gaseous Ta2I10 in the saturated vapor over solid Ta2I10, hypothetical molecular crystal isostructural with the Nb analogue, space group P-1, 1 f.u. per primitive cell; PBE0-D4//rev-vdW-DF2 (remark: the same calculation in rev-vdW-DF2 missed its lab check on differences between like compounds; melting and decomposition are ignored; the crystal's vibrations may need more k-points); mole fraction at T(P_vap = 1 Torr): 2.7e-06
process V(O)H3(g) + e⁻ → VH3(g) + O⁺(g) + 2e⁻; CCSD(T)//ωB97X-D3(BJ) (remark: not checked against measurements; some of this molecule's thresholds have a large triples correction); thermochemical onset at 0 K: 20.14 eV
aqueous [Sn(NH3)5]²⁺, roughly square pyramidal, singlet; ωB97M-V/SMD//B3LYP-D4 with no outer waters; lowest Wiberg bond order from Sn to ammonia: 0.29; highest Wiberg bond order from Sn to ammonia: 0.42
CH3F on Mo(111); r2SCAN+rVV10//rev-vdW-DF2 (remark: the same calculation in rev-vdW-DF2 missed its lab check on binding energies); harmonic Gibbs free energy of adsorption at 10 Pa and 200 °C: 0.50 eV; harmonic Gibbs free energy of adsorption at 10 Pa and 300 °C: 0.70 eV; harmonic Gibbs free energy of adsorption at 10 Pa and 400 °C: 0.89 eV
wet-etch step in which H3PO4 in water breaks the Ti-O bond of the TiO2 cluster model Ti(OH)3-OTi(OH)3, 1 M etchant, 3 more waters treated explicitly, bond from the metal to the incoming group forms first; r2SCAN-D4/SMD//B3LYP-D4 (remark: this method missed its lab check; the change with temperature is unreliable; rough, as its top isn't a saddle; B3LYP-D4 and ωB97M-V disagree, so the saddle may be misplaced; the metal has fewer neighbors than in many solids, so may react far more easily than its film; the metal may hold too few waters; ωB97M-V's barriers on metals are below measured ones; forms with a further bridge, which can be much lower, were left out); log10 of the per-bond transition state theory rate in s⁻¹ at 80 °C in 1 M etchant: 6.2; log10 of the per-bond transition state theory rate in s⁻¹ at 160 °C in 1 M etchant: 7.6
YCoC2 in Amm2, r2SCAN structure, axes a < b < c; r2SCAN + Boltzmann transport with a constant mean free path (remark: this method missed its lab check; the mean Hall coefficient's sign depends on the scattering that is assumed; the bands' parts of the mean Hall coefficient nearly cancel, so unequal scattering could change even its sign); initial slope dρ_H/dB of the ordinary Hall resistivity for B ∥ a at 295 K (negative if electron-like): 7.12 ×10⁻¹⁰ m³/C; low-field Hall coefficient R0 for H ∥ b at T = 295 K: 0.882 ×10⁻¹⁰ m³/C; 295 K low-field ordinary Hall coefficient (B along c, electrons negative, holes positive): -10.6 ×10⁻¹⁰ m³/C; ordinary Hall effect (OHE) coefficient averaged over orientations at 295 K (weak field, negative for electrons): -0.854 ×10⁻¹⁰ m³/C
Nb interstitial in a-W2N, starting positions at the largest voids, after relaxation, mean over sites; RPBE on r2SCAN geometries (remark: not checked against measurements; a learned potential made the glass; the glass settled further at some sites); solution energy with bulk niobium as the reference state: -0.36 eV
the gas-phase dissociative ionization e⁻ + FeF2(CO) → FeF2 + CO⁺ + 2 e⁻; PBE0-D3(BJ)//ωB97X-D3(BJ) (remark: not checked against measurements); thermochemical onset at 0 K: 14.44 eV
clean Rh(111), C atom (in CH3; bonded to 3 H, and to 2 Rh of the surface) of reacted GaMe3 (split into CH3Ga (on Rh) and 2 × CH3 (on Rh)), adsorbed at an areal density of 1.01/nm²; r2SCAN on r2SCAN+rVV10 geometries (remark: other products may be lower); ground-state QTAIM charge of C: -0.25 e; q_Bader(C) with the core hole (hole charge included): -1.10 e; change in adsorbate Bader electron population from the ground state to the core-hole state (overestimates electron transfer): 0.78
(Mg, V) co-doped layered hexagonal AlN with 4.17% Mg and 2.08% V on the cation sites, layers held flat, unstressed, disorder represented by a single Al45Mg2VN48 quasirandom cell; HSE06 on r2SCAN+rVV10 geometries (remark: not checked against measurements); valence-band-edge shift from the wurtzite phase, referenced to the anions: 1.01 eV; ΔCBM vs. wurtzite, anion alignment: -0.17 eV
Si2H6 adsorbed on bare α-quartz SiO2(0001), closed by siloxane bridges, coverage 0.70 per nm², intact; r2SCAN+rVV10 (remark: some Bader basins are ill defined); net Bader charge of the adsorbate: 0.02 e
Si-N cleavage reaction in silicon nitride wet etching by aqueous HF2⁻ (model cluster Si(NH2)(OH)2-N(SiH3)2), 3 additional explicit H₂O, etchant at 1 mol L⁻¹, associative reaction path; ωB97M-V/C-PCM//B3LYP-D4 (remark: this method missed its lab check; in ωB97M-V/SMD it lies below a neighboring minimum, so is no barrier from that side); TS3 free energy referenced to the free reactants (H transfer, 25 °C): 36.4 kJ/mol
In-Ga-Zn oxide (amorphous, 3:1:1 metal atomic ratio), O atom (bonded to 3 In and 1 Zn; 3.87 Å from the defect) at an O vacancy holding two H (charge +2; as one H on metal and a hydroxyl; the missing O was bonded to 1 In and 3 Zn; nearest metals In at 2.0 Å, Zn at 2.1 Å, Zn at 2.3 Å, Zn at 2.8 Å and Zn at 3.1 Å); r2SCAN (remark: such values missed their lab check; a learned potential made the glass); nuclear quadrupole coupling constant C_Q of ¹⁷O: -2.98 MHz; quadrupole asymmetry parameter η: 0.46
amorphous HfO2 surface with an OH density of 6.7 nm⁻², reaction C2H3O2* + H2 → AcOH + H* at a full inhibitor layer of acetic acid (bound by AcOH + OH* → C2H3O2* + H2O; 6.7 per nm²), 1.19 nm² supercell, gas pressure 10 Pa; transition-state theory on HSE06-D3(BJ)//r2SCAN+rVV10 (remark: r2SCAN+rVV10 missed its lab check on layers' densities and losses; an approximate top, which may be no true saddle; an unconfirmed saddle; one patch of a glass that a learned potential made; with estimated vibrations); Arrhenius activation energy referenced to the adsorbed state at 250 °C: 1.96 eV; log10[k(250 °C)/s⁻¹] for the adsorbed precursor state reacting: -7.4; log10(k_−1/s⁻¹) for the reverse step at 250 °C: 10.9; log10 of the probability of reaction per gas-surface collision at 250 °C: -19.9
LiCu2Ge in Fm-3m; r2SCAN (remark: not checked against measurements); G/A (ballistic) across (001): 0.812 ×10¹⁵ S/m²; G/A (ballistic) across (110): 0.792 ×10¹⁵ S/m²; G/A (ballistic) across (111): 0.808 ×10¹⁵ S/m²; ballistic conductance per area, mean over all planes: 0.803 ×10¹⁵ S/m²
a free-standing (-201) film of 4 cation layers cut from θ (C2/m) Al2O3, indexed on a 11.8 × 2.9 × 5.6 Å cell, bare; HSE06 on r2SCAN+rVV10 geometries (remark: not checked against measurements); energy of the crystal that it was cut from relative to the bulk α (corundum, R-3c) phase: 44.9 meV per cation
amorphous indium-gallium oxide (1:1 In:Ga), Ga atom (neighbours O at 1.81, 1.87, 1.99 and 2.08 Å; H at 1.59 Å; nearest metal Ga at 3.04 Å; 1.58 Å from the defect) at an O vacancy holding one H (charge -1; as H on metal; the missing O was bonded to 3 In and 1 Ga; nearest metals Ga at 1.7 Å, In at 1.8 Å, In at 2.5 Å, Ga at 3.6 Å and Ga at 3.7 Å); HSE06 on r2SCAN geometries (remark: such values missed their lab check; a learned potential made the glass; metals trap two of the electrons, and in HSE06 such forms are almost never as stable as charge +1; the sign means little, as η is near 1); ⁷¹Ga quadrupolar coupling constant C_Q: 16.2 MHz; quadrupole asymmetry parameter η: 0.87
amorphous Ta2O5 surface with an OH density of 4.7 nm⁻², reaction O-H* + HfCl4 → O-HfCl3* + HCl at a full inhibitor layer of acetic acid (bound by AcOH + OH* → C2H3O2* + H2O; 3.9 per nm²), less one molecule per cell,, 1.27 nm² supercell, gas pressure 10 Pa; transition-state theory on ωB97M-V//r2SCAN+rVV10 (remark: not checked against measurements; one patch of a glass that a learned potential made; other bonds change too; the slab has a lower form; with estimated vibrations); log10(k_−1/s⁻¹) for the reverse step at 250 °C: 9.2; Arrhenius activation energy for product desorption into the gas phase at 250 °C: 0.41 eV; log10(k_des/s⁻¹) of the gaseous product at 250 °C: 11.5
bare TiN(100), reaction HexSH → C6H13S* + H* (by S-H scission, with the H going to the surface's N; HexSH = hexanethiol), 1.16 nm² cell; optB88-vdW//r2SCAN+rVV10 (remark: not checked against measurements); E(adsorbed products) − E(separated reactants): -1.31 eV
a-InGaZnO4 model prepared by cooling at 270 K/ps, O atom (bonded to 3 In and 1 Ga; 2.80 Å from the defect) at an O vacancy (charge +2; the missing O was bonded to 1 In, 1 Ga and 1 Zn; nearest metals Zn at 2.1 Å, In at 2.5 Å, Ga at 3.0 Å, Ga at 3.1 Å and Ga at 3.5 Å); r2SCAN (remark: such values missed their lab check; a learned potential made the glass; the sign means little, as η is near 1); nuclear quadrupole coupling constant C_Q of ¹⁷O: -1.69 MHz; quadrupole asymmetry parameter η: 0.97
gas-phase reaction [InH2Me]2 → 2 InH2Me; ωB97M-V//PBE0-D3(BJ) (remark: not checked against measurements); dissociation enthalpy at 298 K: 92.1 kJ/mol; reaction Gibbs energy, ΔrG, at T = 298 K and p = 1 bar: 41 kJ/mol; reaction Gibbs energy, ΔrG, at T = 500 K and p = 1 bar: 5 kJ/mol; reaction Gibbs energy, ΔrG, at T = 700 K and p = 1 bar: -31 kJ/mol
rhombohedral LaAlO3, interstitial Cl (Cl_{i}) diffusion, path: the lowest for long-range travel, charge +1; HSE06 (remark: rough, as the host's stress is far from linear; a rival form or path lies close; depends on the cell's size; not checked against measurements); migration volume (positive if pressure raises the barrier): -0.5 Å³; strain derivative of the migration barrier for biaxial strain in the (001) plane (tensile positive): 210 meV/%; minimum strain derivative of the migration barrier over orientations, uniaxial stress along [100] (tensile strain positive): -7 meV/%; upper limit over orientations of the slope of hopping barrier versus tensile strain, uniaxial loading along [100]: 75 meV/%
benzaldehyde adsorbed on Si(100)-(2×1), with one OH and one H on each dimer, and every OH on the same side of the row, undissociated, 0.85 molecules/nm²; r2SCAN+rVV10 (remark: not checked against measurements; at best metastable, as a reacted form is lower in r2SCAN+rVV10); Ead (negative values indicate attraction to the surface): -0.88 eV
isolated neutral Se–Sn atom pair, lowest electronic state found, head-on collision, vs. center-of-mass energy; scalar-relativistic ωB97M-V (remark: not checked against measurements); turning-point distance for a collision energy of 1000 eV: 0.664 Å; turning-point distance for a collision energy of 3000 eV: 0.4701 Å